Simulation summary

compound, case, functional, remark, result
uncovered (0001) face of cobalt, "surface Co atom (bonded to 9 Co, and to O of the adsorbate; 0.1 Å above the adsorbate-free surface's top heavy atom; one of 2 alike) beside intact adsorbed EtCOOH, coverage 1.19 per nm²", RPBE ΔSCF on r²SCAN+rVV10 geometries, "its lab check passed, but had no case like this; about the mean of a spin-split line", EB(Co 2p3/2) − EB(substrate Co 2p3/2) -0.25 eV
α-cristobalite SiO2(101) surface with 4.9 single silanol groups per nm², "Co atom (in a molecule with no bond to the surface; bonded to 5 C and Co; one of 2 alike) of intact adsorbed dicobalt hexacarbonyl tert-butylacetylene, coverage 0.61 per nm²", PBEsol ΔSCF on r²SCAN+rVV10 geometries, not checked against measurements; less sure for a transition metal in a compound, core-level Co 2p3/2 binding-energy shift (relative to Co bonded to 5 C and Co in gaseous CCTBA) -0.38 eV